Computed values

Crystal	Space group	Case	Functional	out-of-plane strain ε<sub>⊥</sub> for the (110) orientation [%]
Ir1 O4 Ru1	P-42<sub>1</sub>m	(110) in-plane biaxial strain of -3%	r²SCAN	1.661